DFT results

Y-doped monoclinic HfO₂ (P21/c) with Y on 6.25% of cation sites and charge-compensating vacancies on 1.56% of O sites, clamped to the polar phase's (001) plane at 0% biaxial strain, in its own lowest orientation, one quasi-random Hf30Y2O63 cell; r2SCAN+rVV10; average Z*_Born(Y) 3.92 e; average Z*_Born(Hf) 5.10 e; average Z*_Born(O) -2.55 e
ZrO₂:Y (Pca2₁, 6.25% cation-site substitution, 1.56% of O sites vacant for charge balance), (111) film at -2% biaxial strain, one quasi-random Zr30Y2O63 cell; r2SCAN+rVV10; average Z*_Born(Y) 4.00 e; average Z*_Born(Zr) 5.34 e; average Z*_Born(O) -2.67 e